Crystal	Symmetry	Functional	Remark	Result	lab value
MgZnS2	R3m	PBEsol on HSE06 bands + spin-orbit coupling	doubtful	μh in the basal plane at 300 K 26.98 cm2/V·s; μh (∥ c, 300 K) 8.803 cm2/V·s; in-plane averaged hole mobility μh (strained plane, T = 300 K) 26.98 cm2/V·s; out-of-plane hole mobility at 300 K (normal to the strain plane) 8.803 cm2/V·s	-
InGa2AlP4	P-42m	PBEsol on HSE06 bands + spin-orbit coupling	-	μh in the basal plane at 300 K 156.6 cm2/V·s; μh (∥ c, 300 K) 183.0 cm2/V·s; in-plane averaged hole mobility μh (strained plane, T = 300 K) 156.6 cm2/V·s; out-of-plane hole mobility at 300 K (normal to the strain plane) 183.0 cm2/V·s	-
AlGaBAs₃	No. 156	PBEsol on HSE06 bands + spin-orbit coupling	-	μh in the basal plane at 300 K 1011 cm2/V·s; μh (∥ c, 300 K) 291.1 cm2/V·s; in-plane averaged hole mobility μh (strained plane, T = 300 K) 1011 cm2/V·s; out-of-plane hole mobility at 300 K (normal to the strain plane) 291.1 cm2/V·s	-
ZnBeS₂	No. 160	PBEsol on HSE06 bands + spin-orbit coupling	doubtful	μh in the basal plane at 300 K 82.94 cm2/V·s; μh (∥ c, 300 K) 32.38 cm2/V·s; in-plane averaged hole mobility μh (strained plane, T = 300 K) 82.94 cm2/V·s; out-of-plane hole mobility at 300 K (normal to the strain plane) 32.38 cm2/V·s	-
ScAuO2	R-3m	PBEsol on HSE06 bands + spin-orbit coupling	-	μh in the basal plane at 300 K 116.7 cm2/V·s; μh (∥ c, 300 K) 39.88 cm2/V·s; in-plane averaged hole mobility μh (strained plane, T = 300 K) 116.7 cm2/V·s; out-of-plane hole mobility at 300 K (normal to the strain plane) 39.88 cm2/V·s	-
ordered Ge₀.₂₅Si₀.₇₅	No. 160	PBEsol on HSE06 bands + spin-orbit coupling	-	μh in the basal plane at 300 K 1186 cm2/V·s; μh (∥ c, 300 K) 742.7 cm2/V·s; in-plane averaged hole mobility μh (strained plane, T = 300 K) 1186 cm2/V·s; out-of-plane hole mobility at 300 K (normal to the strain plane) 742.7 cm2/V·s	-
CuPt-type In₀.₅Ga₀.₅P	-	PBEsol on HSE06 bands + spin-orbit coupling	-	μh in the basal plane at 300 K 279.6 cm2/V·s; μh (∥ c, 300 K) 92.42 cm2/V·s; in-plane averaged hole mobility μh (strained plane, T = 300 K) 186.0 cm2/V·s; out-of-plane hole mobility at 300 K (normal to the strain plane) 279.6 cm2/V·s	In0.5Ga0.5P (alloy, F-43m): hole mobility 40 cm²/(V s) (1e+18 carriers per cm³, 300 K, p-type, Zn-doped)
YTeH	No. 187	PBEsol on HSE06 bands + spin-orbit coupling	-	μh in the basal plane at 300 K 712.0 cm2/V·s; μh (∥ c, 300 K) 194.7 cm2/V·s; hole mobility parallel to the applied stress at 300 K 194.7 cm2/V·s; average hole mobility perpendicular to the stress at 300 K 712.0 cm2/V·s	-